CsHg (space group P1̄, No. 2), r2SCAN-relaxed structure, a < b < c | PBEsol + Boltzmann transport with a constant mean free path (remark: the same calculation in r2SCAN missed its lab check; the mean Hall coefficient's sign depends on the scattering that is assumed) | orientationally averaged weak-field ordinary Hall coefficient at 295 K 1.79 ×10⁻¹⁰ m³/C
MgCu₄In (space group F4̄3m, No. 216), DFT-r2SCAN optimised crystal structure | HSE06 + Boltzmann transport with a constant mean free path (remark: the same calculation in r2SCAN missed its lab check; the mean Hall coefficient's sign depends on the scattering that is assumed) | low-field Hall coefficient R_0 at T = 295 K 0.815 ×10⁻¹⁰ m³/C
AgAuCd₂ (space group Fm3̄m, No. 225), DFT-r2SCAN optimised crystal structure | HSE06 + Boltzmann transport with a constant relaxation time (remark: the same calculation in r2SCAN missed its lab check on Hall coefficients for a constant mean free path; the lattice has imaginary phonons at 295 K in one or more functionals) | low-field Hall coefficient R_0 at T = 295 K 0.386 ×10⁻¹⁰ m³/C
MgOs₃B₄ (space group Cmcm, No. 63), structure optimized with r2SCAN, axes chosen so that b > c > a | r²SCAN + spin-orbit coupling + Boltzmann transport with a constant relaxation time (remark: the same calculation in r2SCAN missed its lab check on Hall coefficients for a constant mean free path; so anisotropic that a polycrystal's value can lie far from the mean) | normal Hall coefficient at 295 K (low field along a, negative for n-type conduction) -5.32 ×10⁻¹⁰ m³/C | weak-field ordinary Hall coefficient at 295 K with the magnetic field along the b axis 1.83 ×10⁻¹⁰ m³/C | low-field ordinary Hall coeff. (295 K, B ∥ c, n-type negative) -4.22 ×10⁻¹⁰ m³/C | orientationally averaged weak-field ordinary Hall coefficient at 295 K -2.57 ×10⁻¹⁰ m³/C
LuNiGa (space group Pnma, No. 62), r2SCAN-optimized geometry with lattice parameters b < a < c | HSE06 + Boltzmann transport with a constant relaxation time (remark: the same calculation in r2SCAN missed its lab check on Hall coefficients for a constant mean free path; so anisotropic that a polycrystal's value can lie far from the mean) | normal Hall coefficient at 295 K (low field along a, negative for n-type conduction) -0.011 ×10⁻¹⁰ m³/C | weak-field ordinary Hall coefficient at 295 K with the magnetic field along the b axis -4.61 ×10⁻¹⁰ m³/C | low-field ordinary Hall coeff. (295 K, B ∥ c, n-type negative) -0.284 ×10⁻¹⁰ m³/C | orientationally averaged weak-field ordinary Hall coefficient at 295 K -1.64 ×10⁻¹⁰ m³/C
LaOs₂Si₂ (space group I4/mmm, No. 139), DFT-r2SCAN optimised crystal structure | LAK + Boltzmann transport with a constant relaxation time (remark: the same calculation in r2SCAN missed its lab check on Hall coefficients for a constant mean free path; so anisotropic that a polycrystal's value can lie far from the mean) | normal Hall coefficient at 295 K (low field along a, negative for n-type conduction) 4.18 ×10⁻¹⁰ m³/C | low-field ordinary Hall coeff. (295 K, B ∥ c, n-type negative) 3.67 ×10⁻¹⁰ m³/C | orientationally averaged weak-field ordinary Hall coefficient at 295 K 4.01 ×10⁻¹⁰ m³/C
NiSi (space group Pmmn, No. 59), r2SCAN-relaxed structure, a < b < c | PBEsol + Boltzmann transport with a constant mean free path (remark: the same calculation in r2SCAN missed its lab check; the mean Hall coefficient's sign depends on the scattering that is assumed) | normal Hall coefficient at 295 K (low field along a, negative for n-type conduction) -1.34 ×10⁻¹⁰ m³/C | weak-field ordinary Hall coefficient at 295 K with the magnetic field along the b axis -3.60 ×10⁻¹⁰ m³/C | low-field ordinary Hall coeff. (295 K, B ∥ c, n-type negative) 0.118 ×10⁻¹⁰ m³/C | orientationally averaged weak-field ordinary Hall coefficient at 295 K -1.61 ×10⁻¹⁰ m³/C
Ca₅Ir (space group Pnma, No. 62), geometry optimized at the r²SCAN level, axis convention c < a < b | PBEsol + Boltzmann transport with a constant mean free path (remark: the same calculation in r2SCAN missed its lab check) | normal Hall coefficient at 295 K (low field along a, negative for n-type conduction) -7.32 ×10⁻¹⁰ m³/C | weak-field ordinary Hall coefficient at 295 K with the magnetic field along the b axis -5.73 ×10⁻¹⁰ m³/C | low-field ordinary Hall coeff. (295 K, B ∥ c, n-type negative) -6.16 ×10⁻¹⁰ m³/C | orientationally averaged weak-field ordinary Hall coefficient at 295 K -6.40 ×10⁻¹⁰ m³/C
La₂B₃Cl (space group P6̄m2, No. 187), DFT-r2SCAN optimised crystal structure | HSE06 + Boltzmann transport with a constant relaxation time (remark: the same calculation in r2SCAN missed its lab check on Hall coefficients for a constant mean free path; the mean Hall coefficient's sign depends on the scattering that is assumed) | normal Hall coefficient at 295 K (low field along a, negative for n-type conduction) 12.1 ×10⁻¹⁰ m³/C | low-field ordinary Hall coeff. (295 K, B ∥ c, n-type negative) 43.8 ×10⁻¹⁰ m³/C | orientationally averaged weak-field ordinary Hall coefficient at 295 K 22.7 ×10⁻¹⁰ m³/C
YAuAl (space group Pnma, No. 62), r2SCAN-optimized geometry with lattice parameters b < a < c | PBEsol + Boltzmann transport with a constant relaxation time (remark: the same calculation in r2SCAN missed its lab check on Hall coefficients for a constant mean free path; a component's sign depends on the scattering that is assumed; so anisotropic that a polycrystal's value can lie far from the mean) | normal Hall coefficient at 295 K (low field along a, negative for n-type conduction) 6.51 ×10⁻¹⁰ m³/C | weak-field ordinary Hall coefficient at 295 K with the magnetic field along the b axis 3.15 ×10⁻¹⁰ m³/C | low-field ordinary Hall coeff. (295 K, B ∥ c, n-type negative) 2.96 ×10⁻¹⁰ m³/C | orientationally averaged weak-field ordinary Hall coefficient at 295 K 4.21 ×10⁻¹⁰ m³/C
Zr₅Sb₄ (space group P6₃/mcm, No. 193), DFT-r2SCAN optimised crystal structure | r²SCAN + Boltzmann transport with a constant relaxation time (remark: this method missed its lab check on Hall coefficients for a constant mean free path; the mean Hall coefficient's sign depends on the scattering that is assumed; so anisotropic that a polycrystal's value can lie far from the mean) | normal Hall coefficient at 295 K (low field along a, negative for n-type conduction) -9.51 ×10⁻¹⁰ m³/C | low-field ordinary Hall coeff. (295 K, B ∥ c, n-type negative) 8.29 ×10⁻¹⁰ m³/C | orientationally averaged weak-field ordinary Hall coefficient at 295 K -3.58 ×10⁻¹⁰ m³/C
LuAg2 (space group I4/mmm), r2SCAN structure | HSE06 + Boltzmann transport with a constant relaxation time (remark: the same calculation in r2SCAN missed its lab check on Hall coefficients for a constant mean free path) | normal Hall coefficient at 295 K (low field along a, negative for n-type conduction) -3.72 ×10⁻¹⁰ m³/C | low-field ordinary Hall coeff. (295 K, B ∥ c, n-type negative) 0.704 ×10⁻¹⁰ m³/C | orientationally averaged weak-field ordinary Hall coefficient at 295 K -2.25 ×10⁻¹⁰ m³/C
Hf₂PdH₂ (space group I4/mmm, No. 139), DFT-r2SCAN optimised crystal structure | LAK + Boltzmann transport with a constant mean free path (remark: the same calculation in r2SCAN missed its lab check; a component's sign depends on the scattering that is assumed) | normal Hall coefficient at 295 K (low field along a, negative for n-type conduction) -1.18 ×10⁻¹⁰ m³/C | low-field ordinary Hall coeff. (295 K, B ∥ c, n-type negative) -0.007 ×10⁻¹⁰ m³/C | orientationally averaged weak-field ordinary Hall coefficient at 295 K -0.790 ×10⁻¹⁰ m³/C
Pt₃Sb (space group I4/mmm, No. 139), DFT-r2SCAN optimised crystal structure | r²SCAN + Boltzmann transport with a constant mean free path (remark: this method missed its lab check; so anisotropic that a polycrystal's value can lie far from the mean) | normal Hall coefficient at 295 K (low field along a, negative for n-type conduction) 17.9 ×10⁻¹⁰ m³/C | low-field ordinary Hall coeff. (295 K, B ∥ c, n-type negative) 9.32 ×10⁻¹⁰ m³/C | orientationally averaged weak-field ordinary Hall coefficient at 295 K 15.0 ×10⁻¹⁰ m³/C
Au₂PbP₂ (space group Cmcm, No. 63), structure optimized with r2SCAN, axes chosen so that b > c > a | PBEsol + Boltzmann transport with a constant relaxation time (remark: the same calculation in r2SCAN missed its lab check on Hall coefficients for a constant mean free path) | normal Hall coefficient at 295 K (low field along a, negative for n-type conduction) 3.85 ×10⁻¹⁰ m³/C | weak-field ordinary Hall coefficient at 295 K with the magnetic field along the b axis -1.66 ×10⁻¹⁰ m³/C | low-field ordinary Hall coeff. (295 K, B ∥ c, n-type negative) 0.417 ×10⁻¹⁰ m³/C | orientationally averaged weak-field ordinary Hall coefficient at 295 K 0.869 ×10⁻¹⁰ m³/C
Bi₂Nb₃S₆ (space group P6₃/mcm, No. 193), DFT-r2SCAN optimised crystal structure | r²SCAN + spin-orbit coupling + Boltzmann transport with a constant relaxation time (remark: the same calculation in r2SCAN missed its lab check on Hall coefficients for a constant mean free path) | normal Hall coefficient at 295 K (low field along a, negative for n-type conduction) 12.8 ×10⁻¹⁰ m³/C | low-field ordinary Hall coeff. (295 K, B ∥ c, n-type negative) 16.3 ×10⁻¹⁰ m³/C | orientationally averaged weak-field ordinary Hall coefficient at 295 K 14.0 ×10⁻¹⁰ m³/C